Calculated properties

TiB2 (space group P6/mmm), nitrogen trapped by the titanium vacancy, N next to 2 B
functional: r²SCAN
minimum N-B distance: 1.52 Å
N offset from the closest perfect-lattice Ti position (a vacancy): 1.25 Å